Computed values

beta-trisilicon tetranitride in P6_3/m, substitutional Fe on the Si site (FeSi), charge -1, spin 5/2, about Cs symmetry, nucleus: Fe with 4 N at 1.89 to 1.90 Å, part of the defect and with the most spin; DD-PBE0 on HSE06 geometries (remark: transition-metal guests' couplings missed their lab check; the orbital term is left out, and may be large); isotropic component of the ⁵⁷Fe A tensor -15.3 MHz; anisotropic ⁵⁷Fe hyperfine coupling constant b (A∥ = a + 2b) 0.23 MHz